Computed values

α-cristobalite SiO2(101) slab with 4.9 single Si–OH groups per square nanometer of surface, reaction O-H* + SiH2Me2 → O-SiHMe2* + H2 (first ligand exchange), cell area 1.63 nm² by r2SCAN+rVV10 (remark: not checked against measurements) => reactant adsorption energy (negative if bound) -0.40 eV, reaction energy with reactants and products at infinite separation -1.23 eV, reaction energy ΔE from non-interacting reactants to adsorbed products, desorption not included -1.27 eV, energy required to desorb the gaseous product 0.04 eV